## alpha-alumina, O_{i}–Y_{Al}, charge -1, spin 1/2, about C1 symmetry
DFT-HSE06 results
remark: this charge is never the stable one
net spin magnetization summed over all Al sites: -0.02 electrons
net spin magnetization summed over all O sites: 1.01 electrons
net spin magnetization summed over all Y sites: 0.01 electrons